Simulation summary

We ran HSE06 on Li4LuSc3Te8 (space group C2/m) and found that its Lu-site bond length averaged over the 8 nearest neighbours is 3.110 Å.